Simulation summary

Task: estimate the DFT (r2SCAN) result for Fe3Ni4 (R3, rhombohedral).
Answer: E_f -0.04 eV/atom

Task: estimate the rSCAN result for Hf2IrGe2 (P4/mbm, tetragonal).
Answer: theoretical energy band gap 0.00 eV

Q: What does DFT (PBEsol) give for La2YCu3O6 (C2/m, monoclinic) (remark: doubtful)?
A: The directional harmonic mean hole mass ⟨1/mh*⟩⁻¹ is 1.853 mₑ.

Q: What does PET-OMat-S (machine-learned potential) give for Co4CP (Fddd, orthorhombic) (remark: without LO-TO splitting)?
A: The top zone-centre optical mode is 726 1/cm.

Task: estimate the DD-r2SCANH result for GdAgOS (P4/nmm, tetragonal).
Answer: theoretical energy band gap 2.42 eV

Q: What does hybrid DFT (HSE06) give for ZrGeO4 (I41/amd)?
A: The effective mass of electrons is 0.61 mₑ.

Q: What does Stillinger-Weber (force field) give for Zn4S2SeTe (I-42m)?
A: The K0 is 81 GPa.

Q: What does hybrid DFT (HSE06) give for Be2Mg3Se2Te3 (R3m, rhombohedral) (ε_biax = +2% in the (0001) plane)?
A: The lattice parameter along the a axis is 4.244 angstrom, the unit-cell edge length c is 51.84 angstrom, the crystal density is 3.892 g/cm3, the mean distance to the closest neighbouring atom is 2.515 angstrom, the smallest first-neighbour distance of tellurium is 2.411 angstrom and the largest Te–ligand distance in the first coordination shell is 2.789 angstrom.

Q: What does MACE-MPA-0 (machine-learned potential) give for Ba4As2O (I4mm, tetragonal)?
A: The shear modulus (VRH average) is 17.59 GPa, the polycrystalline Young's modulus (Hill) is 45.03 GPa, the elastic stiffness c11 is 64.82 GPa, the elastic stiffness c12 is 20.60 GPa, the elastic stiffness c13 is 19.39 GPa and the elastic stiffness c33 is 59.55 GPa.

Q: What does PBEsol+D3(BJ)-ATM+SOC give for Sb2InSn (P4/mmm, tetragonal) (ε_biax = -2% in the (001) plane)?
A: The volume is 25.8 A^3/atom.

Q: What does DD-PBE0 give for CaTiAs2O8 (C2/m, monoclinic)?
A: The strong-absorption edge at α = 10 × 10⁴ cm⁻¹ is 5.794 eV, the reflectance at 589 nm is 8.542 %, the refractive index at 589 nm is 1.826, the 589 nm extinction coefficient is 0.000, the refractive index at 193 nm is 2.280 and the 193 nm extinction coefficient is 0.770.

Task: estimate the MACE-MPA-0 (machine-learned potential) result for LaPtAlGe (Cmcm, orthorhombic).
Answer: E_f -1.05 eV/atom

Task: estimate the DFT (LDA) result for PbZrP2O8 (C2/m, monoclinic) (remark: doubtful).
Answer: directional harmonic mean hole mass ⟨1/mh*⟩⁻¹ 2.977 mₑ

Q: What does WC give for MgCrRh2 (P4/mmm, tetragonal)?
A: The magnetization M is 0.56 μB per atom.

Q: What does DFT (PBEsol) give for Rh5Ge (C2/m, monoclinic) (under 9 GPa pressure)?
A: The density of electronic states g(E) within roughly 0.2 eV on either side of the Fermi level is 1.092 states/eV per atom.

Q: What does DFT (PBEsol) give for WFeCo6 (P4/mmm, tetragonal) (remark: not the ground state; doubtful)?
A: The magnetization M is 0.00 μB per atom.